Computed values

A S atom occupying an As lattice site (next to 4 Ti) in Ba$_2$Ti$_2$Fe$_2$As$_4$O (Fmmm) (substitution level 1/12) was studied in r2SCAN+SOC (remark: doubtful: it includes the strain energy of another functional's geometry), where its substitution energy E$_{sub}$ equals -1.1 eV. ordered In$_{0.2}$Al$_{0.8}$P$_{0.4}$As$_{0.6}$ (Cm) was studied in DFT (LDA), where its hole conductivity effective mass (directional harmonic mean) equals 0.248 mₑ.